Computed values

* N-(trimethylgermyl)dimethylamine at a process temperature of 200 °C: B3LYP-D3(BJ) transition-state energy on oxide 0.00 eV, reaction energy on the oxide surface -0.65 eV
* N-methylsilanamine at a temperature of 250 °C: PySCF (B3LYP, small basis) transition-state energy on oxide 0.45 eV, reaction energy on the oxide surface -0.52 eV, log₁₀(exposure to coat the hole/(Pa·s)) 6.07
* SnMe(NMe2)2(NHiPr), 150 °C: B3LYP-D3(BJ) transition-state energy on oxide -0.70 eV, reaction energy on the oxide surface -0.74 eV